At the TASK level, the oxygen-vacancy–hydrogen complex near the interface of o-Hf0.5Zr0.5O2(100) grown on a-SiO2 (within orthorhombic-phase Hf0.5Zr0.5O2 at a distance of 1.8 Å from interface 1) (remark: one site in one model; a metastable level in HSE06; the passivant doesn't stay bonded at the defect; includes a wider rearrangement of the stack; its depth differs with its charge; the same calculation in HSE06 missed its lab check) shows a transition level above valence band of orthorhombic Hf0.5Zr0.5O2 (+2/+1) of 1.49 eV.
According to DFT-r2SCAN, V_O near the orthorhombic Hf0.5Zr0.5O2(100)/amorphous Al2O3 interface (distance to interface 1 = 0.7 Å, in a-Al2O3, nearest neighbors 2 × Al, 1 × Hf) (remark: one site in one model; a lower structure may be missing; the same calculation in HSE06 missed its lab check) has a transition level above valence band of orthorhombic Hf0.5Zr0.5O2 (+2/+1) of 3.60 eV.